Ga4HgAs4S [R3m, No. 160] was studied in PBEsol, where its E_f equals -0.31 eV/atom.
Within LDA, IrCo5 [P-62m] (remark: doubtful: it includes the strain energy of another functional's geometry) is found to have an E_f of 0.04 eV/atom.